CuBiP₂Se₆ (space group P-31c); r2SCAN+rVV10; relative mass loss Δm/m0 for the first Se removal step: 4.9 %